First-principles data

According to r2SCAN+rVV10, an orthorhombic (Pca2_1) Hf0.5Zr0.5O2(001) ferroelectric capacitor with Ti-terminated TiN(111) electrodes at zero bias (8 cation planes thick, ordered alloy, rock-salt TiN strained to fit the film, single domain, polarization counted from cubic fluorite, with Ga in place of all the outermost cations and 1/2 O removed for each outermost cation at its top interface, at the top electrode) (remark: this method missed its lab check; an interface reacted; includes any change in the interface's bonding) has a change in the interfacial barrier EC − EF on ferroelectric switching (P away from minus toward the electrode) of 0.55 eV and an effective screening length of 0.053 Å.
According to r2SCAN+rVV10, the etch step (*C)Si(OH)3 + H2O(g) → *CH + Si(OH)4(g) (H2O breaking the last Si-C back bond; once the site has reacted with 2 H2O) on 4H-SiC(0001), with one H on each top Si atom (0.98 nm² cell) (remark: on the hexagonally stacked one of this polytype's two terraces; so low a frequency is only rough) has a lower bound for the imaginary wavenumber at the transition state of 98 cm⁻¹.